At the HSE06 on r2SCAN+rVV10 geometries level, tetragonal ZrO2:Al,Ta (P42/nmc, 3.12% Al and 3.12% Ta relative to all cations) (stress-free, one quasi-random Zr30AlTaO64 cell) (remark: not checked against measurements) shows a highest occupied state relative to that of the ferroelectric Pca2_1 phase (anion alignment) of -0.18 eV and an E_CBM − E_CBM(polar Pca21 phase), aligned at the anions of 0.12 eV.